Calculated properties

| Crystal | Case | Theory | Remark | Theoretical band gap (at the transition state) [eV] |
|---|---|---|---|---|
| vacancy-compensated Er-doped Pca2₁ ZrO2, Er on 6.25% of cation sites and vacancies on 1.56% of O sites | (001) film at -2% biaxial strain, one quasi-random Zr30Er2O63 cell, uniform polarization reversal with oxygen crossing the cation planes, through Pbcm | HSE06 on r2SCAN+rVV10 geometries | 4f levels left out | 4.43 |